HSE06 run on columbite-(Mn) (MnNb2O6) (remark: in its own antiferromagnetic order) finished: magnetic moment = 0.00 μB/atom